Ga$_{3}$Al$_{2}$P$_{3}$Sb$_{2}$(100) (#44), d$_{slab}$ = 8.1 Å
functional: HISS
electron affinity: 3.96 eV